DFT results

pristine Co(0001), O atom (in Cl3MoO; bonded to Mo, and to 3 Co of the surface) of the adsorbed product of the step MoOCl4 → MoOCl3* + Cl*, coverage 1.19 per nm² | r2SCAN ΔSCF on r2SCAN+rVV10 geometries (remark: its lab check passed, but had no case like this; the product may have lower forms) | O 1s core-level binding energy (CLBE, Fermi-level reference, aligned to one measured peak): 530.16 eV
metal-insulator-metal stack (amorphous HfO2, TaN(001) electrodes, O excess of 4.8 atoms/nm²), O atom (bonded to 3 Hf at 2.09 to 2.15 Å; 4.3 Å into the amorphous HfO2 from the electrode's outer plane) in a stack | r2SCAN ΔSCF (remark: atoms' shifts narrowly missed their lab check; one small model of the interface; the stack has a lower, rebuilt form; the oxide's binding energies are probably too high) | O 1s core-electron binding energy (CEBE) from the Fermi level, with one-line calibration to experiment: 530.76 eV
hydroxylated (0001) surface of wurtzite ZnO with 5.6 bridging OH groups per nm², surface O atom (bonded to H and 2 Zn; accepting an H bond from O; 0.2 Å above the adsorbate-free surface's top heavy atom; one of 2 alike) beside reacted InMe3 (split into C2H6In (on O) and CH3 (on Zn)), coverage 0.92 per nm² | PBEsol ΔSCF on r2SCAN+rVV10 geometries (remark: its lab check passed, but had no case like this; the slab has an unscreened polarization field; the slab's own field lowers the top's lines by roughly 0.2 eV against the substrate's; other products may be lower) | O 1s XPS binding energy referred to the vacuum level of the surface before adsorption and calibrated to a single measured peak: 534.63 eV | binding energy offset of the oxygen 1s photoemission peak from the substrate's own peak: 1.11 eV
non-crystalline SiO2 carrying 4.1 Si-CH3 terminations per nm² of surface, surface O atom (bonded to 2 Si, and to Al of the adsorbate; 1.5 Å below the adsorbate-free surface's top heavy atom) beside intact adsorbed AlMe2Cl, coverage 0.69 per nm² | r2SCAN ΔSCF on r2SCAN+rVV10 geometries (remark: its lab check passed, but had no case like this; one small patch, and a learned potential made the glass) | O 1s XPS binding energy referred to the vacuum level of the surface before adsorption and calibrated to a single measured peak: 538.03 eV | binding energy offset of the oxygen 1s photoemission peak from the substrate's own peak: 0.69 eV | O 1s XPS shift due to initial-state effects, measured from the substrate's own peak: 0.76 eV | final-state component of the O 1s CLS (referenced to the substrate line): -0.07 eV
bare α-Al2O3(0001), surface O atom (bonded to 3 Al, and to Al of the adsorbate; 0.1 Å below the adsorbate-free surface's top heavy atom) beside intact adsorbed AlEt3, coverage 0.73 per nm² | r2SCAN ΔSCF on r2SCAN+rVV10 geometries (remark: its lab check passed, but had no case like this; at best metastable, as a reacted form is lower) | O 1s XPS binding energy referred to the vacuum level of the surface before adsorption and calibrated to a single measured peak: 536.23 eV | binding energy offset of the oxygen 1s photoemission peak from the substrate's own peak: 0.89 eV | O 1s XPS shift due to initial-state effects, measured from the substrate's own peak: 0.71 eV | final-state component of the O 1s CLS (referenced to the substrate line): 0.18 eV
OH-terminated m-HfO2(-111) (terminal OH: 2.3 nm⁻², bridging OH: 2.3 nm⁻²), surface O atom (bonded to 3 Hf, and to Si of the adsorbate; 1.0 Å below the adsorbate-free surface's top heavy atom) beside intact adsorbed Si(nPr)(OMe)3, coverage 0.76 per nm² | r2SCAN ΔSCF on r2SCAN+rVV10 geometries (remark: its lab check passed, but had no case like this) | O 1s XPS binding energy referred to the vacuum level of the surface before adsorption and calibrated to a single measured peak: 535.95 eV | binding energy offset of the oxygen 1s photoemission peak from the substrate's own peak: 0.74 eV | O 1s XPS shift due to initial-state effects, measured from the substrate's own peak: 0.33 eV | final-state component of the O 1s CLS (referenced to the substrate line): 0.41 eV
clean cubic TaN(100) in a distorted geometry, O atom (bonded to H and C, and to Ta of the surface) of intact adsorbed HCOOH, coverage 0.65 per nm² | PBEsol ΔSCF on r2SCAN+rVV10 geometries (remark: its lab check passed, but had no case like this; the thin slab distorts; the surface is metastable, as it has a lower form; the slab is probably too thin, so it may be 0.4 eV off; at best metastable, as a reacted form is lower) | O 1s core-level binding energy (CLBE, Fermi-level reference, aligned to one measured peak): 533.54 eV
pristine Ir(111), O atom (bonded to C; one of 4 alike) of intact adsorbed W(CO)6, coverage 0.98 per nm² | RPBE ΔSCF on r2SCAN+rVV10 geometries (remark: its lab check passed, but had no case like this; at best metastable, as a reacted form is lower) | O 1s core-level binding energy (CLBE, Fermi-level reference, aligned to one measured peak): 532.31 eV
clean m-ZrO2(001), surface O atom (bonded to 2 Zr; 0.2 Å below the surface's top heavy atom; one of 8 alike) | r2SCAN ΔSCF on r2SCAN+rVV10 geometries (remark: its lab check passed, but had no case like this; the surface is metastable, as it has a lower form) | binding energy E_b of the oxygen 1s level with respect to the vacuum level on a scale anchored to one measured peak: 534.88 eV | binding energy offset of the oxygen 1s photoemission peak from the substrate's own peak: -0.79 eV | O 1s XPS shift due to initial-state effects, measured from the substrate's own peak: -0.79 eV | final-state component of the O 1s CLS (referenced to the substrate line): 0.00 eV
monoclinic HfO2(010) between TiN(001) electrodes, added O atom (bonded to 2 Hf at 2.02 to 2.10 Å and 1 Ti at 2.07 Å; 2.1 Å into the monoclinic HfO2(010) from the electrode's outer plane) at interstitial O (2.1 Å into the monoclinic HfO2(010) from the electrode's outer plane) in a stack | PBEsol ΔSCF on r2SCAN geometries (remark: atoms' shifts narrowly missed their lab check; one small model of the interface; the stack has a lower, rebuilt form; includes a wider rearrangement of the stack; atoms move off their sites; the oxide's binding energies are probably too high) | O 1s core-electron binding energy (CEBE) from the Fermi level, with one-line calibration to experiment: 530.59 eV
half-monolayer (2×1) phase of O in triply coordinated sites on Mo(110), O atom (in C2F3O2; bonded to C) of reacted CF3COOH (split into C2F3O2 (on Mo) and H (on Mo)), coverage 0.89 per nm² | r2SCAN ΔSCF on r2SCAN+rVV10 geometries (remark: its lab check passed, but had no case like this; other products may be lower) | O 1s core-level binding energy (CLBE, Fermi-level reference, aligned to one measured peak): 531.38 eV
monoclinic HfO2(001) between Ti3AlC(001) electrodes, O atom (bonded to 2 Hf at 2.02 to 2.04 Å and 1 La at 2.45 Å; bonded to the added La; 4.9 Å into the monoclinic HfO2(001) from the electrode's outer plane) at La on Hf's site (2.8 Å into the monoclinic HfO2(001) from the electrode's outer plane) in a stack | LAK ΔSCF on r2SCAN geometries (remark: atoms' shifts narrowly missed their lab check; one small model of the interface; the stack's own moments are left out; the oxide's binding energies are probably too high) | O 1s core-electron binding energy (CEBE) from the Fermi level, with one-line calibration to experiment: 531.10 eV
bare amorphous InGaZnO4, O atom (bonded to C, and to Zn of the surface) of intact adsorbed W(CO)6, coverage 0.86 per nm² | PBEsol ΔSCF on r2SCAN+rVV10 geometries (remark: its lab check passed, but had no case like this; one small patch, and a learned potential made the glass; a bond of the surface opens) | O 1s XPS binding energy referred to the vacuum level of the surface before adsorption and calibrated to a single measured peak: 537.68 eV | binding energy offset of the oxygen 1s photoemission peak from the substrate's own peak: 1.59 eV
pristine Ru(0001), O atom (bonded to C, and to 2 Ru of the surface) of intact adsorbed butanal, coverage 0.99 per nm² | RPBE ΔSCF on r2SCAN+rVV10 geometries (remark: its lab check passed, but had no case like this) | O 1s core-level binding energy (CLBE, Fermi-level reference, aligned to one measured peak): 530.91 eV
(0001) surface of β-Si3N4 with NH2 and NH coverages of 6.0 and 6.0 nm⁻², O atom (in C2F3O2, which has no bond to the surface; bonded to C; accepting an H bond from N; one of 2 alike) of reacted CF3COOH (split into C2F3O2 (with no bond to the surface) and H (on N)), coverage 0.67 per nm² | HSE06 ΔSCF on r2SCAN+rVV10 geometries (remark: its lab check passed, but had no case like this; other products may be lower) | O 1s XPS binding energy referred to the vacuum level of the surface before adsorption and calibrated to a single measured peak: 535.14 eV
AlN(10-10), with one OH on each top Al and one H on each top N, surface O atom (bonded to Al, and to Mo of the adsorbate; level with the adsorbate-free surface's top heavy atom) beside the adsorbed product of the step O-H* + MoO2Cl2 → O-MoO2Cl* + HCl, coverage 1.08 per nm² | r2SCAN ΔSCF on r2SCAN+rVV10 geometries (remark: its lab check passed, but had no case like this; the surface is metastable, as it has a lower form; the product may have lower forms) | O 1s XPS binding energy referred to the vacuum level of the surface before adsorption and calibrated to a single measured peak: 535.89 eV
orthorhombic Hf0.5Zr0.5O2(100)/amorphous SiO2 stack, mean line of the regular O atoms inside the amorphous SiO2 in a stack | HSE06 ΔSCF (remark: one small model of the interface; the alloy is an ordered stand-in; includes this model's interface dipole) | core-level O 1s binding energy (from the valence band maximum of orthorhombic Hf0.5Zr0.5O2, calibrated to one measured line): 529.13 eV
pristine Cu(111), O atom (bonded to 2 H, and to Cu of the surface) of intact adsorbed H2O, coverage 1.14 per nm² | PBEsol ΔSCF on r2SCAN+rVV10 geometries | O 1s core-level binding energy (CLBE, Fermi-level reference, aligned to one measured peak): 533.10 eV
monoclinic ZrO2(010) between TiN(001) electrodes with 5.5 more O per nm², O atom (bonded to 1 Al at 1.85 Å and 3 Zr at 2.27 to 2.29 Å; bonded to the added Al; 4.4 Å into the monoclinic ZrO2(010) from the electrode's outer plane) at Al on Zr's site (3.4 Å into the monoclinic ZrO2(010) from the electrode's outer plane) in a stack | LAK ΔSCF on r2SCAN geometries (remark: atoms' shifts narrowly missed their lab check; one small model of the interface; includes a wider rearrangement of the stack; atoms move off their sites; the oxide's binding energies are probably too high) | O 1s core-electron binding energy (CEBE) from the Fermi level, with one-line calibration to experiment: 530.94 eV
a-HfO2/a-SiO2 stack, mean line of the regular O atoms inside the amorphous SiO2 in a stack | r2SCAN ΔSCF on HSE06 geometries (remark: one small model of the interface; includes this model's interface dipole) | O 1s peak position (binding energy, amorphous HfO2 VBM at zero, calibrated to one experimental peak): 530.08 eV
bare MgO(100), surface O atom (bonded to 4 Mg, and to W of the adsorbate; 0.5 Å above the adsorbate-free surface's top heavy atom) beside intact adsorbed WF6, coverage 0.71 per nm² | PBEsol ΔSCF on r2SCAN+rVV10 geometries (remark: its lab check passed, but had no case like this; a bond of the surface opens; less sure, as electrons probably drifted into a level that the hole pulls down) | O 1s XPS binding energy referred to the vacuum level of the surface before adsorption and calibrated to a single measured peak: 535.65 eV | binding energy offset of the oxygen 1s photoemission peak from the substrate's own peak: 1.62 eV
GaAs(110) with coadsorbed OH and H, one on each first-layer Ga and As atom, respectively, surface O atom (bonded to H and Ga, and to Hf of the adsorbate; level with the adsorbate-free surface's top heavy atom) beside the adsorbed product of the step O-H* + HfCl4 → O-HfCl3* + HCl, coverage 0.74 per nm² | r2SCAN ΔSCF on r2SCAN+rVV10 geometries (remark: its lab check passed, but had no case like this; the surface is metastable, as it has a lower form; the product may have lower forms) | O 1s XPS binding energy referred to the vacuum level of the surface before adsorption and calibrated to a single measured peak: 536.72 eV